First-principles data

Q: What does r2SCAN+rVV10 give for a neutral oxygen interstitial in HfCo2CSi (Cmcm) (30-atom cell, chemical potentials of the pure elements)?
A: The formation energy is 0.48 eV.

Task: estimate the BLYP result for the (10-10) surface of LaScPd2Ga2 (P-3m1) (15.4 Å film).
Answer: E_vac − EF 3.95 eV

Q: What does r2SCAN meta-GGA give for a sheet of WSTe (P63mc) (2 layers) (remark: doubtful)?
A: The ionisation energy is 3.11 eV.

Task: estimate the PBEsol+DMFT result for substitutional palladium on the platinum site in Pt3NaO4 (Pm-3n) (sublattice concentration 1/12).
Answer: maximum long-time d-shell magnetic moment in the paramagnetic phase 0.073 Bohr magnetons and largest instantaneous d-shell magnetic moment 0.938 Bohr magnetons

Q: What does r2SCAN+rVV10 give for substitutional iridium on the lead site in tetragonal TiPbO3 (sublattice concentration 1/8) (remark: doubtful: the run may have ended in a false, metastable or unconverged electronic or spin state)?
A: The maximum local spin moment is 0.575 Bohr magnetons.

Q: What does HSE06 hybrid DFT give for CuBeS2 (P-4m2)?
A: The calculated VBM–CBM gap is 0.00 eV.

Task: estimate the r2SCAN+SOC result for a Mo2WTa(110) slab (P4/mmm) (thickness t = 6.7 Å) (remark: doubtful).
Answer: electronic density of states near the Fermi level (within about 0.2 eV) 0.969 states/eV per atom

Task: estimate the r2SCAN meta-GGA result for GaIn2N3 (R3).
Answer: length of lattice vector a 5.927 Å and unit-cell parameter c 16.68 Å

Task: estimate the SevenNet-0 (machine-learned potential) result for Cu6Au5Mn (Immm).
Answer: lowest zone-center optical phonon frequency (negative if imaginary) 57.44 cm⁻¹

Task: estimate the evGW0@PBEsol result for a neutral oxygen interstitial in RhNaS2 (R-3m) (28-atom supercell).
Answer: calculated maximum gap around the Fermi energy 1.830 eV and calculated occupied-unoccupied gap 1.830 eV

Task: estimate the r2SCAN meta-GGA result for TiCaSb2 (R-3m).
Answer: electronic density of states near the Fermi level (within about 0.4 eV) 0.411 states/eV per atom

Task: estimate the r2SCAN+SOC result for the (010) surface of LaZrNbN3 (P21/m) (9.9 Å film).
Answer: E_vac − EF 3.12 eV

Task: estimate the PBE0-1/3 result for a neutral O vacancy (2-fold site) in K2BaMo2O8 (R-3m) (26-atom cell) (remark: doubtful).
Answer: calculated maximum gap around the Fermi energy 4.354 eV

Q: What does DFT (PBEsol) give for a neutral molybdenum antisite on the gallium site (10-fold site) in Ga5MoSc2 (I4mm) (32-atom supercell)?
A: The electronic density of states near the Fermi level (within about 0.4 eV) is 0.427 states/eV per atom.

Q: What does HSE06+D3 give for Bi5SbSe2Te7 (Cm)?
A: The average interlayer distance d is 10.27 Å.

Q: What does OFR2 give for a neutral tantalum antisite on the molybdenum site in CrMoTa4 (P4/mmm) (24-atom cell, chemical potentials of the pure elements) (remark: doubtful: it includes the strain energy of another functional's geometry)?
A: The formation energy is 0.67 eV.